Au2WS4 (space group P-42m) / MACE-MPA-0+D3(BJ) (machine-learned potential) (remark: without LO-TO splitting) / highest-frequency Γ mode without LO–TO splitting: 377 cm⁻¹
Cu (space group Fm-3m), (111) surface, 12.6 Å film / PBE+D3 / surface formation energy: 2.17 J m-2; vs measured: Cu (Fm-3m): mean surface energy = 1.67 J/m² (near melting point)